DFT results

Within HSE, wurtzite AlN co-doped with Mg (16.7% of cation sites) and Hf (16.7% of cation sites) (stress-free, one quasi-random Al32Mg8Hf8N48 cell) (remark: the same calculation in r2SCAN+rVV10 missed its lab check) is found to have an optical dielectric constant normal to the c-axis of 4.60 and an optical dielectric constant along the c-axis of 4.83.
Within r²SCAN, an ordered alloy formed by replacing 1 out of every 8 As atoms with Si in gallium arsenide in F-43m (neutral Ga8As7Si cell of symmetry F-43m, in tension along [111], other stresses relaxed) is found to have a min. Ga-As distance at max. stress (neighbors defined at zero strain) of 2.47 Å, a maximum Ga–As bond length at peak stress (bonds as defined in the unstrained crystal) of 2.86 Å, a min. Ga-Si distance at max. stress (neighbors defined at zero strain) of 2.45 Å and a maximum Ga–Si bond length at peak stress (bonds as defined in the unstrained crystal) of 2.63 Å.
Within HSE06-D3(BJ)//r²SCAN+rVV10, the reaction O-H* + MoO2Cl2 → O-MoO2Cl* + HCl at a full inhibitor layer of benzotriazole (bound by benzotriazole + OH* → C6H4N3* + H2O; 2.1 per nm²) on amorphous SiO2 with 4.1 OH per 100 Å² of surface (1.45 nm² cell) (remark: not checked against measurements; one patch of a glass that a learned potential made; the slab has a lower form) is found to have an ETS relative to the separated reactants of 0.20 eV, a reaction barrier from the adsorbed state of 1.41 eV, a reaction energy to the adsorbed products, relative to the separated reactants of -0.26 eV and a reaction energy between isolated reactants and isolated products of 0.17 eV.
The reaction SiHCl* → SiCl* + H* (decomposition of an adsorbed fragment; the group's H moves to a surface Si atom that is two bonds from its site) bridging the two atoms of one dimer (Si and Si) on clean Si(001)-(2×1) apart from the reaction site (2.36 nm² cell) was studied in transition-state theory on r²SCAN+rVV10 (remark: this method missed its lab check on barriers; the path was followed in a higher electronic state), where its log10 of the rate coefficient for crossing the barrier, in s⁻¹, at 400 °C equals 6.2, its log10 of the rate coefficient for crossing the barrier, in s⁻¹, at 600 °C equals 7.8, its log10 of the rate coefficient for crossing the barrier, in s⁻¹, at 800 °C equals 8.8 and its log10 of the rate coefficient for crossing the barrier, in s⁻¹, at 1000 °C equals 9.5.
Ta on Si's site in zinc-blende SiGe in F-43m (an ordered alloy, charge +1) was studied in r²SCAN (remark: such values missed their lab check; one k-point can split like atoms by about 0.3 eV; the frozen core may make Si's shifts 10 to 20% too large), where its initial-state Si 2p core-level binding energy shift relative to the pristine crystal for an atom 3.1 Å from the defect center equals 0.32 eV, its initial-state contribution to the Si 2p XPS binding-energy shift from the pristine crystal, averaged over 2 atoms 3.2 Å from the defect centre equals 0.53 eV, its initial-state Si 2p core-level binding energy shift relative to the pristine crystal for an atom 3.9 Å from the defect center equals 0.06 eV, its initial-state Si 2p core-level binding-energy shift relative to the perfect crystal (single atom 4.0 Å from the defect center, lower value of the 2 inequivalent sites at that distance) equals 0.06 eV, its Si 2p BE(defective) − BE(pristine), initial state only, 2-atom mean for the higher-valued of 2 kinds of site at 4.0 Å from the defect centre equals 0.13 eV and its initial-state Si 2p core-level binding energy shift relative to the pristine crystal for an atom 4.6 Å from the defect center equals 0.32 eV.
Al(N(CH3)2)(CH3)2* on Al-terminated Al3Ti(110) was studied in rev-vdW-DF2 (remark: this method missed its lab check on binding energies; some starts fell apart, so it may be short-lived), where its G_ads (harmonic), 10 Pa, 200 °C equals -0.15 eV, its G_ads (harmonic), 10 Pa, 300 °C equals 0.16 eV and its G_ads (harmonic), 10 Pa, 400 °C equals 0.46 eV.
Within r²SCAN+rVV10, Gd,Si-codoped polar orthorhombic (Pca2_1) ZrO2 with Gd on 6.25% and Si on 3.12% of the cation sites and compensating vacancies on 1.56% of the O sites (stress-free, one quasi-random Zr29Gd2SiO63 cell, single domain, axis 1 the long one and 3 along the polarization as counted from fluorite) (remark: not checked against measurements; functionals disagree widely) is found to have a piezoelectric tensor component e33 of -0.79 C/m².
Within r²SCAN, an O atom (bonded to 3 In at 2.02 to 2.11 Å) in reduced-density amorphous InGaZnO4 (ρ = 4.75 g cm⁻³) (defect-free, quenched sample 3) (remark: such values missed their lab check; a learned potential made the glass) is found to have a ¹⁷O quadrupolar coupling constant C_Q of 3.69 MHz and an EFG asymmetry parameter η of 0.31.
C in Fd-3m (in biaxial tension in (100), equal strains in the plane, free along its normal) was studied in r²SCAN, where its average in-plane true stress at 0.8% biaxial strain equals 9.36 GPa, its average in-plane true stress at 2% biaxial strain equals 22.4 GPa, its average in-plane true stress at 4% biaxial strain equals 41.5 GPa, its average in-plane true stress at 6% biaxial strain equals 57.7 GPa, its average in-plane true stress at 8% biaxial strain equals 71.3 GPa and its average in-plane true stress at 10% biaxial strain equals 82.6 GPa.
AlB2-type MgB2 in P6/mmm was studied in RPBE + Boltzmann transport (remark: the same calculation in r2SCAN missed its lab check), where its electron mean free path λ along a at 295 K, from the ρλ product and the phonon-limited resistivity equals 12.9 nm, its phonon-limited electron mean free path at 295 K along the c axis, calculated as ρλ divided by the phonon-limited resistivity equals 17.7 nm, its current-weighted electron mean free path along the a axis at 295 K equals 17.4 nm and its λe along c (current-weighted, T = 295 K) equals 19.6 nm.
Within LDA, wurtzite AlN containing 33.3 at.% scandium relative to total cations ((0001) film at -2% biaxial strain, one quasi-random Al32Sc16N48 cell, uniform polarization reversal through the layered hexagonal structure) is found to have a ferroelectric polarization Ps along c, half of the total reversal 2P_s of 123.2 μC cm⁻².
Within ωB97X-D3(BJ), gaseous TiCl(OMe)2⁻ (triplet, anion of: chlorodimethoxotitanium) (remark: a ground state's spin is unsure) is found to have a ZPVE of 2.226 eV.
The ligand transfer Cl* + Sn(acac)2 → acac* + SnCl(acac), which hands acac to a top Mg atom (originally bonded to 5 Cl) on MgCl2 (10-14) (1.56 nm² cell) was studied in RPBE//r²SCAN+rVV10 (remark: r2SCAN+rVV10 missed its lab check on barriers; a lower path may exist), where its energy barrier from the adsorbed state equals 0.80 eV, its transition state energy with respect to the separated reactants equals 0.62 eV, its energy barrier of the back reaction from an intermediate equals 0.29 eV and its max_(i<j) (Ej − Ei) along the reaction path, including desorption equals 0.80 eV.
A Ga atom (bonded to 4 O; 2.61 Å from the defect) at an O vacancy (charge 0; the missing O was bonded to 2 In and 1 Ga; nearest metals In at 1.8 Å, In at 2.3 Å, Ga at 2.6 Å, Ga at 3.0 Å and Ga at 3.3 Å) in amorphous In-Ga-Zn oxide (In:Ga:Zn = 3:2:1) was studied in HSE06 on r²SCAN geometries (remark: such values missed their lab check; a learned potential made the glass; it may ionize in a larger cell), where its gallium-71 quadrupolar coupling C_Q equals 24.7 MHz.
Within r²SCAN+rVV10//rev-vdW-DF2, NH3* + O* → NH2* + OH* over Ru(0001) at an O precoverage of 7.9 per nm² (1.02 nm² cell) (remark: not checked against measurements) is found to have a ΔrE for separately adsorbed species of 0.68 eV.
the formation of Ta(SiBrCl2)Br4 from TaBr5 and SiCl2 via gas-phase insertion was studied in ωB97X-D3(BJ) (remark: the bond is only partly broken in the product), where its ΔS_rxn at 298 K and 1 bar equals -177.4 J/(mol K) and its ZPE correction to ΔH_rxn equals 6.2 kJ mol⁻¹.
Within r²SCAN+rVV10, atomic Cl adsorbed on 4H-SiC(0001), with one OH on each top Si atom (coverage 1.02 per nm²) (remark: a self-trapped state could be lower; the gap nearly closes, so it's sensitive to the cell and method; an idealized termination) is found to have a Bader net charge on the adsorbed molecule or its fragments of -0.70 e, a vacuum-level change caused by the adsorbate of 1.74 eV and an adsorbate spin magnetic moment from Hirshfeld partitioning (absolute value) of 0.00 μB.
Within rev-vdW-DF2, an ordered monolayer of the carboxylic acid C9H18O2 (R-COOH → RCOO* + H*, R = octyl, H* on a surface anion) on pristine (0001) face of the α polymorph of Al2O3 (3.41 molecules per nm², 2 per cell) is found to have a count of tail torsion angles in the gauche state of 0 per cell, an average number of molecule–surface bonds of 1.5 per molecule and an average distance from the adsorbate's O to the surface Al atoms it is bonded to of 1.84 Å.
Within r²SCAN on r²SCAN+rVV10 geometries, a surface O atom (bonded to H and Hf, and to Zr of the adsorbate; level with the adsorbate-free surface's top heavy atom) beside intact adsorbed Zr(NMe2)4 on hydroxylated monoclinic HfO2(-111), with 2.3 terminal OH and 2.3 bridging OH per nm² (coverage 0.76 per nm²) (remark: at best metastable, as a reacted form is lower) is found to have a Bader atomic charge q(O) in the electronic ground state of -1.30 e and a final-state partial charge on O from Bader analysis, including the charge of the core hole of -0.82 e.
Within HSE06-D3(BJ)//r²SCAN+rVV10, the etch step *Ti + *OH + HF(g) + HF(g) → *Ti-F + HF(g) + H2O(g) (HF turning OH into H2O, with a second HF as the proton's relay) on hydroxylated anatase TiO2(001), with 4.7 terminal OH per nm² (1.28 nm² cell) (remark: not checked against measurements) is found to have a combined adsorption energy of the two reactant molecules before reaction (negative = exothermic) of -1.21 eV and an overall reaction energy at the most favorable site found, separated reactants to separated products of -0.42 eV.
Within RPBE, a single Cu adatom on W(110) with In in a quarter of its top layer (remark: the same calculation in r2SCAN+rVV10 missed its lab check on metal adatoms; the added element's arrangement is assumed) is found to have an adatom binding energy relative to the free atom (negative = bound) of -2.966 eV.
gaseous MoCp(NO) (name: (cyclopentadienyl)(nitrosyl)molybdenum) was studied in PBE0-D3(BJ)//ωB97X-D3(BJ) (remark: a ground state's spin is unsure), where its singlet–triplet electronic energy gap (ES − ET) equals 0.18 eV and its Eel(quintet) − Eel(triplet) equals 0.36 eV.
An O atom (bonded to 2 In and 1 Ga; 3.94 Å from the defect) at an O vacancy (charge +2; the missing O was bonded to 3 In and 1 Zn; nearest metals Zn at 1.9 Å, In at 1.9 Å, In at 2.6 Å, In at 2.9 Å and In at 3.0 Å) in amorphous In-Ga-Zn oxide (In:Ga:Zn = 3:1:2) was studied in r²SCAN (remark: such values missed their lab check; a learned potential made the glass), where its ¹⁷O quadrupolar coupling constant C_Q equals 5.66 MHz and its EFG asymmetry parameter η equals 0.11.
The reaction La(NMe2)* + F* + Ga(NMe2)3(g) → La(NMe2)2* + GaF(NMe2)2(g) at a top La atom (originally bonded to 9 F) on LaF3 (0001) (1.33 nm² cell) was studied in ωB97M-V//r²SCAN+rVV10 (remark: not checked against measurements; a state may be metastable), where its reaction energy of ligand uptake equals 1.05 eV.
the 12-formula-unit anatase TiO2 cell containing 2 Sc_Ti and 1 oxygen vacancy (V_O) (lowest arrangement found, stress-free) was studied in GGA-PBEsol (remark: the same calculation in r2SCAN+rVV10 missed its lab check; the rutile cell can't hold a distortion that may lower it; these methods wrongly put other TiO2 phases below rutile), where its energy difference ΔE relative to the rutile structure equals -76.4 meV per formula unit.
The oxygen interstitial (O_{i}) in cubic molybdenum in Im-3m (most stable site, O next to 6 Mo) was studied in r²SCAN, where its net Bader charge of oxygen equals -1.28 e and its Bader atomic volume of oxygen equals 7.9 Å³.
One H2O molecule in Si22C22O33H66 model of organosilicate glass (SiCOH) with a methyl-to-silicon ratio of 1 was studied in transition-state theory on rev-vdW-DF2 on r²SCAN+rVV10 geometries (remark: not checked against measurements; the glass is a bond-switching model; may hold only below about 10^4 Pa; uncertain by an order of magnitude or more; a real film may be far more permeable; in some cells a lower path may be missing), where its 5-cell median of log₁₀ permeability at 25 °C in the dilute limit, with permeability in mol·m/(m²·s·Pa) equals -15.3.
Cl at the Ir/TaN coincidence phase boundary, (111) plane of Ir against the Ta-terminated (0001) plane of WC-type TaN (substituting for Ir 0.7 Å from the interface plane, one solute atom per 1.02 nm², matched at 16:13 surface cells, rotated by 13.9°, TaN strained by 2.7% and 2.7%) was studied in r²SCAN (remark: not checked against measurements; an idealized interface, with no sites tried inside the TaN), where its segregation energy relative to a substitutional site in bulk Ir (negative = favorable segregation) equals -0.94 eV.
Within r²SCAN, a Ga atom (with a share of the trapped electrons; neighbours O at 1.87 and 1.94 Å; nearest metal Ga at 2.49 Å; 3.2 Å from the defect) at interstitial H (charge -1; as a hydroxyl; nearest metals Ga at 2.4 Å, Ga at 2.4 Å, Ga at 2.8 Å, Ga at 3.2 Å and Ga at 3.4 Å) in amorphous Ga2O3 (remark: such values missed their lab check; a learned potential made the glass; metals trap two of the electrons, and in HSE06 such forms are almost never as stable as charge +1; includes a lasting rearrangement of the glass) is found to have a gallium-71 quadrupolar coupling C_Q of 46.9 MHz and an EFG asymmetry parameter η of 0.87.
Within HSE06 on r²SCAN geometries, an O atom (bonded to 1 In and 3 Zn; 2.93 Å from the defect) (the lower in coupling of 2 such) at an O vacancy holding one H (charge -1; as H on metal; the missing O was bonded to 1 In and 3 Zn; nearest metals In at 1.9 Å, Zn at 1.9 Å, Zn at 2.3 Å, Zn at 2.4 Å and Zn at 3.6 Å) in indium zinc oxide (amorphous, 1 In per 2 Zn) (remark: such values missed their lab check; a learned potential made the glass; it may ionize in a larger cell; metals trap two of the electrons, and in HSE06 such forms are almost never as stable as charge +1) is found to have a ¹⁷O quadrupolar coupling constant C_Q of -2.68 MHz.
an isolated pair of neutral Pd and W atoms (lowest electronic state found, the interaction energy over the bare nuclei's repulsion) was studied in scalar-relativistic r²SCAN (remark: not checked against measurements), where its screening function φ(0.9 Å) equals 0.00721 and its screening function φ(1 Å) equals 0.00482.
a free pair of neutral phosphorus and rhenium atoms (lowest electronic state found, spin-unrestricted) was studied in scalar-relativistic CCSD(T) (remark: unlike r2SCAN's), where its excess of α over β electrons at an interatomic distance of 0.7 Å equals 0.00, its excess of α over β electrons at an interatomic distance of 0.8 Å equals 0.00, its excess of α over β electrons at an interatomic distance of 1.4 Å equals 2, its excess of α over β electrons at an interatomic distance of 1.5 Å equals 2, its excess of α over β electrons at an interatomic distance of 1.6 Å equals 2 and its excess of α over β electrons at an interatomic distance of 1.8 Å equals 2.